First-principles data

When a Si–vacancy defect pair (Si_Y–V_Y) in cubic yttrium oxide in Ia-3 (charge -1, spin 1/2, on the Y site with 6 O at a mean 2.28 Å and the Y site with 6 O at a mean 2.28 Å, about C1 symmetry, nucleus: O with 4 Y at 2.21 to 2.33 Å, 2.78 Å from the atom with the most spin) is calculated with DD-PBE0 on HSE06 geometries (remark: this charge is never the stable one), the isotropic ¹⁷O hyperfine coupling a is -10.7 MHz, the axial ¹⁷O hyperfine coupling b (A∥ = a + 2b) is -6.67 MHz, the quadrupole coupling eQVzz/h of ¹⁷O is 0.73 MHz and the net spin on the atom (in its Voronoi cell) is 0.035 electrons.
We ran r2SCAN on HSE06 geometries on an Al–N defect pair (Al_Si–N_O) in ZrSiO4 (zirconium silicate) in I41/amd (charge +3, spin 1/2, about C1 symmetry, nucleus: O with 1 N at 1.16 Å and 2 Zr at 2.44 to 2.65 Å, 1.16 Å from the atom with the most spin) (remark: in a test radical the isotropic part was over 25% off the all-electron value) and found that its isotropic ¹⁷O hyperfine coupling a is -20.0 MHz and its axial ¹⁷O hyperfine coupling b (A∥ = a + 2b) is -44.2 MHz.
When a N–Nb defect pair (N_O–Nb_Zr) in baddeleyite (zirconia) (charge +1, spin 1/2, on the O site with 3 Zr at a mean 2.09 Å, about C1 symmetry, nucleus: O with 3 Zr at 2.06 to 2.15 Å, 2.82 Å from the atom with the most spin) is calculated with r2SCAN on HSE06 geometries (remark: this charge is never the stable one; in a test radical the isotropic part was over 25% off the all-electron value), the isotropic ¹⁷O hyperfine coupling a is -6.60 MHz and the axial ¹⁷O hyperfine coupling b (A∥ = a + 2b) is -4.40 MHz.
When Hf on Al's site next to interstitial O in alpha-Al2O3 in R-3c (charge +2, spin 1/2, about C1 symmetry, nucleus: O with 4 Al at 1.88 to 2.08 Å and 1 O at 2.16 Å, 2.16 Å from the atom with the most spin) is calculated with PBEsol on HSE06 geometries, the isotropic ¹⁷O hyperfine coupling a is -26.1 MHz, the axial ¹⁷O hyperfine coupling b (A∥ = a + 2b) is -38.2 MHz, the quadrupole coupling eQVzz/h of ¹⁷O is -1.49 MHz and the net spin on the atom (in its Voronoi cell) is 0.234 electrons.
We ran DD-PBE0 on HSE06 geometries on a F–Si defect pair (F_O–Si_Hf) in HfO2 (hafnium oxide) in Pca21 (charge 0, spin 1/2, on the O site with 3 Hf at a mean 2.10 Å, about C1 symmetry, nucleus: O with 3 Hf at 2.06 to 2.11 Å, 3.0 Å from the atom with the most spin) (remark: this charge is never the stable one; the electron may be partly the host's own) and found that its isotropic ¹⁷O hyperfine coupling a is -28.9 MHz, its axial ¹⁷O hyperfine coupling b (A∥ = a + 2b) is -3.71 MHz, its quadrupole coupling eQVzz/h of ¹⁷O is 1.49 MHz and its net spin on the atom (in its Voronoi cell) is 0.048 electrons.
When Ag on Zn's site next to Si on Zn's site in wurtzite ZnO in P63mc (charge +2, spin 1/2, about C1 symmetry, nucleus: O with 3 Zn at 1.93 to 2.02 Å and 1 Ag at 2.09 Å, 2.09 Å from the atom with the most spin) is calculated with DD-PBE0 on HSE06 geometries, the isotropic ¹⁷O hyperfine coupling a is -15.6 MHz, the axial ¹⁷O hyperfine coupling b (A∥ = a + 2b) is -20.2 MHz, the quadrupole coupling eQVzz/h of ¹⁷O is -1.47 MHz and the net spin on the atom (in its Voronoi cell) is 0.118 electrons.
We ran PBEsol on HSE06 geometries on a Sc–Sc defect pair (Sc_Mg–Sc_Mg) in MgO (magnesium oxide) (charge +1, spin 1/2, about D2h symmetry, nucleus: O with 6 Mg at 2.06 to 2.11 Å, 4.73 Å from the atom with the most spin, mean of 4 alike) and found that its isotropic ¹⁷O hyperfine coupling a is -1.43 MHz, its axial ¹⁷O hyperfine coupling b (A∥ = a + 2b) is -0.10 MHz, its quadrupole coupling eQVzz/h of ¹⁷O is 0.09 MHz and its net spin on the atom (in its Voronoi cell) is 0.001 electrons.
We ran r2SCAN on HSE06 geometries on Cr substituting for Ti in tetragonal strontium titanate (charge -1, spin 3/2, about C1 symmetry, nucleus: O with 1 Ti at 1.90 Å, 1 Cr at 1.97 Å and 3 Sr at 2.65 to 2.75 Å, 1.97 Å from the atom with the most spin, mean of 3 alike) (remark: some of the distortion may be the host's own; its structure isn't quite that of the measured centre; in a test radical the isotropic part was over 25% off the all-electron value) and found that its isotropic ¹⁷O hyperfine coupling a is 0.96 MHz and its axial ¹⁷O hyperfine coupling b (A∥ = a + 2b) is 0.93 MHz.
We ran HSE06 hybrid DFT on Be on Ga's site next to Sn on Ga's site in β-Ga2O3 in C2/m (charge +1, spin 1/2, on the Ga site with 4 O at a mean 1.84 Å and the Ga site with 6 O at a mean 2.00 Å, about Cs symmetry, nucleus: O with 1 Be at 1.59 Å and 2 Ga at 1.83 to 1.94 Å, 2.68 Å from the atom with the most spin, mean of 2 alike) and found that its isotropic ¹⁷O hyperfine coupling a is -3.15 MHz, its axial ¹⁷O hyperfine coupling b (A∥ = a + 2b) is -4.31 MHz, its quadrupole coupling eQVzz/h of ¹⁷O is 5.53 MHz, its field-gradient asymmetry η is 0.44, its net spin on the atom (in its Voronoi cell) is 0.022 electrons and its net s spin on the atom (in its PAW sphere) is 0.001 electrons.
When Ir substituting for Ti in rutile (titanium dioxide) (charge +1, spin 1, about D2h symmetry, nucleus: O with 1 Ir at 1.97 Å and 2 Ti at 1.97 to 1.99 Å, 1.97 Å from the atom with the most spin, mean of 4 alike) is calculated with DD-PBE0 on HSE06 geometries, the isotropic ¹⁷O hyperfine coupling a is -2.98 MHz, the axial ¹⁷O hyperfine coupling b (A∥ = a + 2b) is -7.93 MHz, the quadrupole coupling eQVzz/h of ¹⁷O is -4.81 MHz and the net spin on the atom (in its Voronoi cell) is 0.092 electrons.
When Sb on La's site in hexagonal La2O3 in P-3m1 (charge -1, spin 1/2, about Cs symmetry, nucleus: O with 1 Sb at 2.04 Å and 3 La at 2.44 to 2.46 Å, 2.04 Å from the atom with the most spin) is calculated with r2SCAN on HSE06 geometries (remark: this charge is never the stable one; in a test radical the isotropic part was over 25% off the all-electron value), the isotropic ¹⁷O hyperfine coupling a is -12.0 MHz and the axial ¹⁷O hyperfine coupling b (A∥ = a + 2b) is -7.25 MHz.
We ran PBEsol on HSE06 geometries on a Sn–Zn defect pair (Sn_In–Zn_In) in bixbyite indium oxide (charge +1, spin 1/2, on the In site with 6 O at a mean 2.19 Å and the In site with 6 O at a mean 2.19 Å, about C1 symmetry, nucleus: O with 4 In at 2.15 to 2.29 Å, 2.66 Å from the atom with the most spin) (remark: a lower, rearranged state exists) and found that its isotropic ¹⁷O hyperfine coupling a is -7.05 MHz, its axial ¹⁷O hyperfine coupling b (A∥ = a + 2b) is -22.1 MHz, its quadrupole coupling eQVzz/h of ¹⁷O is -1.44 MHz and its net spin on the atom (in its Voronoi cell) is 0.139 electrons.
When interstitial F next to interstitial O in zinc-blende SiGe in F-43m (an ordered alloy, charge 0, spin 1/2, about Cs symmetry, nucleus: O with 1 Si at 1.62 Å and 1 Ge at 1.86 Å, part of the defect, 2.61 Å from the atom with the most spin) is calculated with DD-PBE0 on HSE06 geometries (remark: this charge is never the stable one; sensitive to the k-mesh), the isotropic ¹⁷O hyperfine coupling a is -47.4 MHz, the axial ¹⁷O hyperfine coupling b (A∥ = a + 2b) is -4.00 MHz, the quadrupole coupling eQVzz/h of ¹⁷O is -5.32 MHz and the net spin on the atom (in its Voronoi cell) is 0.039 electrons.
When a Si–vacancy defect pair (Si_Hf–V_O) in HfSiO4 (hafnium silicate) in I41/amd (charge +1, spin 1/2, about Cs symmetry, nucleus: O with 1 Si at 1.59 Å and 1 Hf at 2.00 Å, 3.51 Å from the atom with the most spin, mean of 2 alike) is calculated with PBEsol on HSE06 geometries (remark: this charge is never the stable one), the isotropic ¹⁷O hyperfine coupling a is -4.70 MHz, the axial ¹⁷O hyperfine coupling b (A∥ = a + 2b) is -1.63 MHz, the quadrupole coupling eQVzz/h of ¹⁷O is -2.96 MHz and the net spin on the atom (in its Voronoi cell) is 0.018 electrons.
We ran HSE06 hybrid DFT on a S–O defect pair (S_O–O_i) in low quartz (silica) (charge -1, spin 1/2, about C1 symmetry, nucleus: O with 2 Si at 1.57 to 1.71 Å, 2.72 Å from the atom with the most spin) (remark: this charge is never the stable one) and found that its isotropic ¹⁷O hyperfine coupling a is -0.33 MHz, its axial ¹⁷O hyperfine coupling b (A∥ = a + 2b) is -2.45 MHz, its quadrupole coupling eQVzz/h of ¹⁷O is -5.36 MHz, its field-gradient asymmetry η is 0.20, its net spin on the atom (in its Voronoi cell) is 0.015 electrons and its net p spin on the atom (in its PAW sphere) is 0.010 electrons.
We ran PBEsol on HSE06 geometries on Pt substituting for Hf in HfZrO4 (HZO) in Pc (polar orthorhombic phase, Hf and Zr in alternate (001) planes, charge +1, spin 1/2, about C1 symmetry, nucleus: O with 2 Zr at 2.05 to 2.15 Å and 1 Hf at 2.14 Å, 2.9 Å from the atom with the most spin) and found that its isotropic ¹⁷O hyperfine coupling a is -2.14 MHz, its axial ¹⁷O hyperfine coupling b (A∥ = a + 2b) is -2.31 MHz, its quadrupole coupling eQVzz/h of ¹⁷O is 1.91 MHz and its net spin on the atom (in its Voronoi cell) is 0.014 electrons.
We ran PBEsol on HSE06 geometries on an As–H defect pair (As_Ge–H_i) in argutite (germanium dioxide) (charge +1, spin 1/2, about C1 symmetry, nucleus: O with 1 H at 0.99 Å, 2 Ge at 1.95 to 1.98 Å and 1 As at 2.21 Å, 2.21 Å from the atom with the most spin) (remark: this charge is never the stable one) and found that its isotropic ¹⁷O hyperfine coupling a is -65.8 MHz, its axial ¹⁷O hyperfine coupling b (A∥ = a + 2b) is -13.6 MHz, its quadrupole coupling eQVzz/h of ¹⁷O is 3.62 MHz and its net spin on the atom (in its Voronoi cell) is 0.082 electrons.